| compound | system | method | d_min(N_ads-In_surf) [Å] | largest N-N bond length change, adsorbed minus free molecule [Å] |
|---|---|---|---|---|
| N2 adsorbed on hydroxylated bixbyite In2O3(111) with 3.4 × 10¹⁴ bridging OH per cm² | molecular adsorption, coverage 0.56 nm⁻² | r2SCAN+rVV10 | 2.81 | 0.000 |